Task: estimate the r2SCAN, with independent particles result for MgAg<sub>3</sub>Sn in Cmcm, orthorhombic.
Answer: film's extinction coefficient k at 193 nm 1.48, film's refractive index n at 193 nm 0.87 and thickness for an optical density of 3 at 193 nm 77 nm